First-principles data

Calculations on the gas-phase dissociative electron attachment e⁻ + BMe2(OiPr) → BMe2 + OiPr⁻ with r2SCAN-D4//ωB97X-D3(BJ) (remark: not checked against measurements) yield a thermochemical threshold at 0 K of 3.87 eV.
With PBE0-D3(BJ)//ωB97X-D3(BJ), we obtain for dissociative electron ionisation of an isolated ZnCl(OSiH3) molecule into Zn(OSiH3)⁺, atomic chlorine and 2 outgoing electrons (remark: not checked against measurements) a thermochemical threshold at 0 K of 13.16 eV.
Calculations on HCOF⁻ formation by electron attachment to gas-phase CHF2O with loss of a neutral fluorine atom (parent molecule: difluoromethoxy radical) with r2SCAN-D4//ωB97X-D3(BJ) (remark: not checked against measurements) yield a thermochemical threshold at 0 K of 1.74 eV.
With B2GP-PLYP-D3(BJ)//ωB97X-D3(BJ), we obtain for the gas-phase dissociative ionization e⁻ + MoO2Cl2(NHMe2) → MoOCl2(NHMe2) + O⁺ + 2 e⁻ (remark: not checked against measurements; a ground state's spin is unsure) a thermochemical threshold at 0 K of 19.64 eV.
Calculations on electron-induced dipolar dissociation (DD) of an isolated GeI molecule into Ge⁺ and I⁻ with B2GP-PLYP-D3(BJ)//ωB97X-D3(BJ) (remark: not checked against measurements) yield a thermochemical threshold at 0 K of 7.72 eV.
With r2SCAN-D4//ωB97X-D3(BJ), we obtain for the gas-phase dissociative ionization e⁻ + SiEtF → SiEt + F⁺ + 2 e⁻ (remark: not checked against measurements) a thermochemical threshold at 0 K of 23.72 eV.
With CCSD(T)//ωB97X-D3(BJ), we obtain for Nb(NH2)3⁻ formation through loss of neutral NH2 in DEA to gaseous Nb(NH2)4 (remark: not checked against measurements; a ground state's spin is unsure) a thermochemical threshold at 0 K of 3.75 eV.
With ωB97M-V//ωB97X-D3(BJ), we obtain for the gas-phase dissociative ionization e⁻ + BHMe → BH⁺ + CH3 + 2 e⁻ (remark: not checked against measurements) a thermochemical threshold at 0 K of 13.30 eV.
Calculations on the I⁺ + Co + 2e⁻ channel in the electron ionization of gas-phase CoI with PBE0-D3(BJ)//ωB97X-D3(BJ) (remark: not checked against measurements; includes a large, rough spin-orbit shift) yield a thermochemical threshold at 0 K of 13.14 eV.
With B2GP-PLYP-D3(BJ)//ωB97X-D3(BJ), we obtain for LaCl2(C2H4)⁻ formation by electron attachment to gas-phase LaCl3(C2H4) with loss of a neutral chlorine atom (remark: not checked against measurements) a thermochemical threshold at 0 K of 3.18 eV.
With PBE0-D3(BJ)//ωB97X-D3(BJ), we obtain for dissociative electron ionisation of an isolated BCl2(OH2) molecule into BCl(OH2)⁺, atomic chlorine and 2 outgoing electrons (remark: not checked against measurements) a thermochemical threshold at 0 K of 11.05 eV.
With r2SCAN-D4//ωB97X-D3(BJ), we obtain for dissociative electron ionisation of an isolated InCl(OH)2 molecule into In(OH)2⁺, atomic chlorine and 2 outgoing electrons (remark: not checked against measurements) a thermochemical threshold at 0 K of 11.48 eV.
Calculations on the gas-phase dissociative ionization e⁻ + RhCp(C2H4)2 → RhCp(C2H4)⁺ + C2H4 + 2 e⁻ with PBE0-D3(BJ)//ωB97X-D3(BJ) (remark: not checked against measurements) yield a thermochemical threshold at 0 K of 8.30 eV.
Calculations on the gas-phase dissociative ionization e⁻ + TaCl5(CO) → TaCl4(CO) + Cl⁺ + 2 e⁻ with r2SCAN-D4//ωB97X-D3(BJ) (remark: not checked against measurements) yield a thermochemical threshold at 0 K of 16.52 eV.
Calculations on the gas-phase dissociative ionization e⁻ + SiF2(NMe2) → SiF2⁺ + NMe2 + 2 e⁻ with CCSD(T)//ωB97X-D3(BJ) (remark: not checked against measurements) yield a thermochemical threshold at 0 K of 12.82 eV.
With r2SCAN-D4//ωB97X-D3(BJ), we obtain for electron-impact dissociative attachment of B(O)H gas forming BO and H⁻ (remark: not checked against measurements) a thermochemical threshold at 0 K of 3.88 eV.